Calculations on HgI2 on PbBi2Te4 with HSE06 with r²SCAN's spin-orbit shift yield a computed energy gap of HgI$_{2}$ of 2.56 eV.